## Ga2MgSiAs4 in Aem2, No. 39
GW (G₀W₀@r²SCAN) results
theoretical VBM–CBM gap: 1.18 eV

## Ag4Zn2TiGeTe8 in C2
PBEsol results
theoretical VBM–CBM gap: 0.47 eV

## MoZrTi2S8 in P2/m, No. 10, [100] axis strained uniaxially by -0.75%
HSE06 results
theoretical VBM–CBM gap: 0.00 eV

## Al2In2NAs3 in Pmm2, No. 25, [001] axis strained uniaxially by -2%
mBEEF results
theoretical VBM–CBM gap: 0.00 eV

## Pd5CuCd4 in P4/mmm
SG4 results
theoretical VBM–CBM gap: 0.00 eV

## BiSn4Au5 in P3m1, No. 156
HSE06 results
theoretical VBM–CBM gap: 0.00 eV

## SnY3Mg2 in P-3m1, No. 164, (0001) biaxial strain, ε = -1.2%
HSE06 results
theoretical VBM–CBM gap: 0.00 eV

## ZnSr2BaSb2O in I4mm, No. 107
r2SCAN results
theoretical VBM–CBM gap: 0.00 eV

## Mn4C3O in R-3m, No. 166
HSE06 results
theoretical VBM–CBM gap: 0.00 eV

## Sn2Cd2PSb3 in C2, No. 5, (001) biaxial strain, ε = +1.2%
HSE06 results
theoretical VBM–CBM gap: 0.24 eV

## ordered Zn0.75Hg0.25Se in Fmm2, No. 42, atomic ordering with Amm2 symmetry
PBE0 results
theoretical VBM–CBM gap: 2.25 eV

## MnC18N5H16O4 in P-1, No. 2, [001] axis strained uniaxially by +3%
HSE06 results
theoretical VBM–CBM gap: 2.81 eV